V_Ga near the interface of Al2O3 on Ga-terminated GaAs(001) (at 3.2 Å into GaAs off interface 1, the cation-terminated GaAs (001) upper face bordering Al2O3, with bonds to 4 As) was studied in r2SCAN meta-GGA (remark: one site in one model; includes a wider rearrangement of the stack; the defect moves or rebonds away from this site; not converged with the cell's size; the same calculation in HSE06 missed its lab check), where its thermodynamic charge transition level ε(+3/+1) referenced to the GaAs valence band maximum equals 0.00 eV and its thermodynamic charge transition level ε(+1/-3) referenced to the GaAs valence band maximum equals 0.72 eV.